Simulation summary

Crystal; System; Theory; Remark; a lattice parameter [angstrom]; Unit-cell edge c [angstrom]
layered hexagonal (held flat) AlN with Li on 4.17% of the cation sites and Hf on 8.33% of the cation sites; stress-free, one quasi-random Al42Hf4Li2N48 cell; r2SCAN; not checked against measurements; 3.342; 4.194
layered hexagonal AlN (layers constrained to be planar) co-doped with 2.08% Si on the cation sublattice and 2.08% C on the anion sublattice; fully relaxed, single Al47SiCN47 SQS; LDA; not checked against measurements; 3.274; 4.111